First-principles data

As1 Mo1 P1 (space group C2/m), tellurium substituting for phosphorus, 1 in 12
functional: PET-OMat-S (machine-learned potential)
substitution energy E$_{sub}$: 1.52 eV

Ni4 O8 Sr1 (space group R-3m), aluminum substituting for oxygen (site 2 of 2), 1 in 16
functional: r2SCAN meta-GGA
substitution energy E$_{sub}$: -2.75 eV